{"formula": "GeO", "sg": "#44", "xc": "r2SCAN+rVV10", "electron effective mass along the a axis [m_e]": 0.36, "electron effective mass along the b axis [m_e]": 1.9, "electron effective mass along the c axis [m_e]": 2.1}